NaLi₅B₂N₄ in Cmmm
functional: r²SCAN
volume: 10.0 Å³/atom

HgNiF₆ in R3̄
functional: r²SCAN
electron self-trapping energy: 0.60 eV
depth of the self-trapped electron's level: 1.31 eV

Cs₂Sc₂Sn₃O₁₀ in C2/m
functional: r²SCAN
magnetic moment: 0.00 μB/atom

osmium dioxide (OsO₂) in P2₁/c
functional: r²SCAN
density: 11.70 g/cm³
energy above competing phases: 38 meV/atom
cohesive energy: 5.61 eV/atom
states at Fermi level: 0.62 per eV per atom
experiment: OsO2 (P42/mnm): density 11.37 g/cm³ (294.55 K, brown form), cohesive energy 5.47 eV per atom (heats of formation)